Computed values

When cyclic C(CH$_3$)CH$_2$CH$_2$CHCH adsorbed on the Ru(0001) surface is calculated with rev-vdW-DF2, the shortest bond from adsorbate C to surface Ru is 2.14 Å, the shortest bond from adsorbate H to surface Ru is 1.98 Å, the longest C-C bond length within the adsorbate is 1.54 Å and the C-H bond length within the adsorbate is 1.14 Å.